Computed values

Compound & Space group & System & Method & Remark & Result \\
\hline
Sc2S3 & Fddd & V substituting for Sc (site 1 of 2), 1 in 16 & DFT-PBEsol & - & net spin moment of the cell 2 μB; largest spin moment on one atom 1.538 μB \\
LuNbO4 & C2/m & (001) surface, 13.5 Å film & HISS+SOC & - & ionization energy 9.10 eV \\
ordered Cs$_{0.5}$Rb$_{0.5}$CdP(11$\bar{2}$0) & P$\bar{3}$m1 & thickness t = 4.4 Å & DFT (r2SCAN) & - & ionization energy 2.38 eV \\
ordered Hf$_{0.5}$Ti$_{0.5}$Se$_{2}$ & P2/m & - & DFT (LDA) & doubtful: it includes the strain energy of another functional's geometry & energy of mixing from HfSe2 and TiSe2 in the P-3m1 structure 18.98 meV/atom \\
AlWMoTa & I4/mmm & - & EAM (force field) & doubtful: it relaxed to a cell whose proportions differ from the given one's by over 8% & bulk modulus 178 GPa \\
CdPb$_{2}$S$_{2}$Se & P1 & - & r²SCAN+rVV10 & - & calculated band gap 0.78 eV \\
CaSr$_{5}$SSe$_{3}$Te$_{2}$ & Cm & - & DFT (r2SCAN) & doubtful & mean electron effective mass 0.38 m_e \\
InGa2AlP4 & I-4 & Si substituting for P, 1 in 16 & DFT (r2SCAN) & doubtful & substitution energy 2.15 eV \\